Simulation summary

N-site P (PN) (next to 2 Nb and 4 Ti) in Ti3Nb2C2N3 [I4/mmm, #139] (1/15 substitution) was studied in DFT-HSE06, where its density of states within about 0.4 eV of the Fermi energy equals 0.294 states/eV per atom.